Simulation summary

* amorphous SiO2 with 4.1 OH per nm², reaction O-H* + O-SiI3* → (O)2SiI2* + HI (later ligand exchange; following O-H* + SiI4 → O-SiI3* + HI; the grafted Si is bonded to one O of the surface), 1.45 nm² cell: RPBE//r2SCAN+rVV10 (remark: r2SCAN+rVV10 missed its lab check on barriers; one patch of a glass that a learned potential made) activation energy 1.45 eV, reverse barrier height with respect to the products in their adsorbed state 1.13 eV
* alpha-AlF3 (01-12) slab with one surplus AlF3 formula unit on the surface, ligand transfer F* + BCl3 → Cl* + BFCl2, which hands Cl to the added Al atom (originally bonded to 5 F; already with 1 Cl in place of as many F), 1.92 nm² surface cell: RPBE//r2SCAN+rVV10 (remark: r2SCAN+rVV10 missed its lab check on barriers; a higher saddle may lie on the way; the barrier may be largely the molecule's release from another site; the saddle may be that of another motion) forward activation barrier starting from the adsorbed reactant 1.22 eV, transition-state energy relative to the separated reactants 1.38 eV, energy barrier of the back reaction from the adsorbed products 1.07 eV, overall barrier including desorption (largest rise from any state to a later one) 1.38 eV
* otherwise H-covered Si(110), reaction C2H4(g) → C2H4* (addition to dangling bonds; one C atom bonds to each site) at two top atoms that face each other across a trough (bare Si and bare Si), 1.25 nm² cell: HSE06-D3(BJ)//r2SCAN+rVV10 (remark: r2SCAN+rVV10 missed its lab check on barriers; the saddle may be that of another motion) surface reaction barrier from the adsorbed reactant, E_act 0.35 eV, transition-state energy relative to the separated reactants -0.38 eV, E_a,rev 2.68 eV
* β-phase Si3N4(0001) with mixed surface termination, 6.0 NH2 plus 6.0 NH per nm², etch step (*N)2(*NH)SiF + HF(g) + H2O(g) → (*N)(*NH)SiF2 + *NH + H2O(g) (HF breaking the Si-N back bond (to *N), with H2O as the proton's relay), 1.50 nm² surface cell: ωB97M-V//r2SCAN+rVV10 (remark: r2SCAN+rVV10 missed its lab check on barriers; a barrierless path may exist; a higher saddle may lie on the way; the saddle covers only a later part of the step) forward activation barrier starting from the adsorbed reactant 1.26 eV, transition-state energy relative to the separated reactants 0.03 eV